Simulation summary

## glassy InGaZnO4, O atom (bonded to 2 In and 2 Zn; 3.81 Å from the defect) at interstitial H (charge -1; as a hydroxyl; nearest metals In at 2.5 Å, Ga at 2.6 Å, Ga at 2.7 Å, In at 2.8 Å and Ga at 2.9 Å)
r²SCAN results
remark: not checked against measurements; a learned potential made the glass; metals trap two of the electrons, and in HSE06 such forms are almost never as stable as charge +1; without the cell's charged background, about 0.2 eV higher per unit of positive charge; with the core hole its sign may differ
initial-state chemical shift of the O 1s binding energy from its mean in the defect-free film: -0.13 eV
initial-state O 1s core-level binding energy shift relative to the same atom in the defect-free structure: 0.11 eV